Calculated properties

SrCdB₂O₅ (space group C2/c) was studied in r2SCAN+U, scaled to measurement, where its r²SCAN+U emission energy Eem of Mn²⁺ equals 1.90 eV.